Computed values

When CoSb2-type IrN2 ((010) biaxial strain, ε = +1.2%) is calculated with HISS, the volume per atom is 9.0 Å³/atom. When Ga3N2As (space group P3m1) (-2% biaxial strain in the (10-10) plane) is calculated with r²SCAN, the c-axis length is 16.82 Å, the ρ is 6.047 g/cm3, the mean NN distance is 2.029 Å, the minimum first-shell coordination distance d_min of As is 2.276 Å, the longest As–X distance (X = first-shell neighbor) is 2.421 Å and the relative change in the (10-10) interplanar spacing is 1.430 %. When La4Te3SeCl4 (space group Fmm2) is calculated with rVV10, the formation enthalpy is -2.02 eV/atom. We ran rVV10 on BiBr4S4Sb3 (space group P1) and found that its volume per atom is 28.0 Å³/atom.